Computed values

Q: What does HSE06 give for Ba3SnSi3Se (No. 62)?
A: The theoretical band gap is 1.4 eV.